First-principles data

r²SCAN gives Y3NiAl5 (P-62m) a bulk resistivity at room temperature of 24.6 micro-ohm cm.

PBEsol gives SrPtZn (P6_3/mmc, #194) (at the lattice parameters of BaPtZn) a bulk resistivity at room temperature of 11.4 micro-ohm cm.

r²SCAN predicts that Mo2PtNi (Pmm2, #25) has a bulk resistivity at room temperature of 20.4 micro-ohm cm.

PBEsol gives Pd3Pt (I4/mmm) (on the lattice of Rh3Pt) a bulk resistivity at room temperature of 9.0 micro-ohm cm.

r²SCAN predicts that Hf2WAl3 (R-3m, #166) has a bulk resistivity at room temperature of 30.5 micro-ohm cm.

r²SCAN gives CaYPd4Al2 (P-6m2, #187) a bulk resistivity at room temperature of 14.3 micro-ohm cm.

r²SCAN predicts that NbW3Mo2C3 (P3m1, #156) has a bulk resistivity at room temperature of 16.4 micro-ohm cm.

r²SCAN predicts that RuCuZn2 (Fm-3m, #225) has a bulk resistivity at room temperature of 6.1 micro-ohm cm.

PBEsol predicts that Ta2SiP (P4mm, #99) has a bulk resistivity at room temperature of 25.6 micro-ohm cm.

PBEsol gives HfNbCu2Si4 (P4mm, #99) (at the lattice parameters of TiNbCu2Si4) a bulk resistivity at room temperature of 19.0 micro-ohm cm.

PBEsol predicts that BaPdAg2 (R-3m) (remark: doubtful) has a bulk resistivity at room temperature of 22.9 micro-ohm cm.

PBEsol gives SrPtZn2Si (I4mm, #107) a bulk resistivity at room temperature of 17.0 micro-ohm cm.

r²SCAN predicts that TaNb3Mo2C3 (P3m1) has a bulk resistivity at room temperature of 24.6 micro-ohm cm.

PBEsol gives TiRhSn (P63/mmc) (on the lattice of TiRhGe) a bulk resistivity at room temperature of 17.7 micro-ohm cm.

r²SCAN predicts that Ti2Rh6B (Fm-3m, #225) has a bulk resistivity at room temperature of 17.6 micro-ohm cm.

PBEsol gives Ti2WNi (Fm-3m, #225) a bulk resistivity at room temperature of 12.8 micro-ohm cm.

PBEsol gives Hf2AgCu (P4/mmm, #123) a bulk resistivity at room temperature of 34.8 micro-ohm cm.

PBEsol predicts that Mg4GaSn (P4/mmm) has a bulk resistivity at room temperature of 15.1 micro-ohm cm.

PBEsol predicts that Sc2LaSi6 (P6/mmm) (remark: doubtful) has a bulk resistivity at room temperature of 47.7 micro-ohm cm.

PBEsol predicts that Ta2ZrC3 (Immm) has a bulk resistivity at room temperature of 15.9 micro-ohm cm.

r²SCAN gives LaAuZn2Ge (I4mm) a bulk resistivity at room temperature of 25.3 micro-ohm cm.

PBEsol gives Sc3Zn2Ga (P4/mmm, #123) a bulk resistivity at room temperature of 36.5 micro-ohm cm.

r²SCAN gives Cu6MgAl (P-6m2, #187) a bulk resistivity at room temperature of 5.3 micro-ohm cm.

PBEsol gives Ca2Pd2Cd (Immm, #71) a bulk resistivity at room temperature of 7.8 micro-ohm cm.